Simulation summary

[r2SCAN+rVV10] FeIn2SiSe6 (C2/c): calculated smallest direct gap = 0.76 eV
[HSE06] Cu2P2O7 (P-1): calculated smallest direct gap = 3.90 eV